Computed values

According to rSCAN, ordered Sn$_{0.25}$Ge$_{0.75}$O$_2$ in Immm, No. 71 (remark: doubtful: it includes the strain energy of another functional's geometry) has a formation energy referenced to the P42/mnm phases of SnO$_2$ and GeO$_2$ of 38.88 meV/atom.